Calculated properties

Compound; Case; Theory; Remark; Result
silanol-terminated SiO2 (α-cristobalite, (101) face) with 4.9 single ≡Si–OH sites per nm²; "surface O atom (bonded to Si, and to Zr of the adsorbate; 0.1 Å below the adsorbate-free surface's top heavy atom) beside reacted Zr(NEtMe)4 (turned into C12H34N4Zr (with H2 from the slab, on O)), coverage 0.61 × 10¹⁴ cm⁻²"; r²SCAN ΔSCF on r²SCAN+rVV10 geometries; "its lab check passed, but had no case like this; other products may be lower"; "O 1s core-electron binding energy (CEBE) from the adsorbate-free substrate's vacuum level on a scale anchored to one measured line 536.63 eV; O 1s binding energy shift relative to the substrate peak -1.35 eV; O 1s core-level shift excluding final-state screening, relative to the same line of the substrate -0.50 eV; final-state component of the O 1s CLS (referenced to the substrate line) -0.85 eV"
hydroxylated (-111) face of monoclinic-phase HfO2 bearing 2.3 terminal and 2.3 bridging OH groups per square nanometer; "O atom (in C5MoO5; bonded to C, and to Hf of the surface; one of 2 alike) of the adsorbed product of the step Mo(CO)6 → Mo(CO)5* + CO, coverage 0.76 × 10¹⁴ cm⁻²"; PBEsol ΔSCF on r²SCAN+rVV10 geometries; "its lab check passed, but had no case like this; the product may have lower forms"; "O 1s core-electron binding energy (CEBE) from the adsorbate-free substrate's vacuum level on a scale anchored to one measured line 538.40 eV; O 1s binding energy shift relative to the substrate peak 3.05 eV"